Simulation summary

According to GGA-PBE, InGaAl2Sb4 [I-42m] has an excess enthalpy over a mechanical mixture of P-4m2 GaAlSb2 and P-4m2 InAlSb2 of -0.463 meV/atom, a directionally averaged hole effective mass (harmonic mean) of 0.064 m_0, a GH of 26.84 GPa, a Hill Young's modulus EH of 67.25 GPa, a maximum phonon frequency at Γ (simulation cell) of 313.1 cm^-1 and a Poisson's ratio (Voigt–Reuss–Hill average) of 0.253.